Calculated properties

HSE06+D3 gives Hf2SnS4Se2 (P3m1) (at 1 GPa) a calculated band gap of 1.27 eV.